Simulation summary

According to rev-vdW-DF2, the bond-breaking step (CH₃)₂NNH₂* → N(CH₃)₂* + NH₂* on Ru(0001) with a pre-adsorbed PhEt layer of 1.3 nm⁻² (1.59 nm² cell, PhEt: ethylbenzene) (remark: this method missed its lab check on clean surfaces' barriers) has an activation energy from the adsorbed reactant of 0.36 eV.